- (110)-oriented WSi2 contact on (001)-oriented silicon, with selenium substituted for silicon at the interface, 2D concentration of 0.56×10¹⁴ atoms per cm²: r2SCAN (remark: the reference site may not be converged; an idealized interface; this method failed its lab check) segregation energy from bulk Si -2.05 eV, E(solute at interface) − E(solute in bulk WSi2) -2.84 eV
- tetragonal Cu2ZnGeS4 (001)/orthorhombic InGaN2 (010) [wurtzite (10-10)] junction: r²SCAN+rVV10 with HSE06 band edges valence band offset of Cu2ZnGeS4 with respect to InGaN2 0.46 eV, conduction band offset of Cu2ZnGeS4 with respect to InGaN2 0.53 eV